Simulation summary

[HSE06] Sb4SeS (P-3m1): DOS near EF (about ±0.4 eV) = 0.421 states/eV per atom
[HSE06] Sn4B2TeSe (P-6m2): calculated Eg = 0.00 eV